| compound | case | method | remark | E<sub>B</sub>(Si 2p, with defect) − E<sub>B</sub>(Si 2p, same atom without defect) [eV] | initial-state contribution to the Si 2p core-level shift relative to the same atom without the defect [eV] | final-state (screening) contribution to the Si 2p binding energy shift relative to the same atom in the defect-free structure [eV] |
|---|---|---|---|---|---|---|
| model 2 of the SiO<sub>2</sub>/Si(001) interface | Si atom (bonded to 1 F at 1.58 Å and 3 O at 1.60 to 1.62 Å; bonded to the added F; 2.5 Å into the amorphous SiO2 from the interface) at an O vacancy with added 2 F (charge 0; 0.4 Å into the amorphous SiO2 from the interface) in a stack | PBEsol ΔSCF on HSE06 geometries | atoms' shifts narrowly missed their lab check; one small model of the interface; the frozen core made Si's shifts 12% too large in test molecules | 0.41 | 0.10 | 0.31 |